{"formula": "NiLaBN", "sg": "P4/nmm, #129", "xc": "r²SCAN", "N(E) within ~0.4 eV of E_F [states/eV per atom]": 0.417}
{"formula": "HfNI", "case": "Se_I center in a sheet, 1 out of 8", "xc": "SevenNet-l3i5 (machine-learned potential)", "ΔE_sub [eV]": 0.21}
{"formula": "1T-MnLi2O2", "xc": "PBEsol+U", "largest on-site spin moment [μB]": 4.555}
{"formula": "SnGeBi4Te8", "sg": "Cm, #8", "xc": "rev-vdW-DF2", "E_f [eV/atom]": -0.21}